Computed values

At the DFT-r2SCAN level, Ti3CrC2N2 (space group P3m1) shows an E_form of -0.83 eV per atom.
At the HSE03 level, TaTi2C (space group P63/mmc) (P = 15 GPa) shows a cell volume per atom of 13.2 Å3/atom.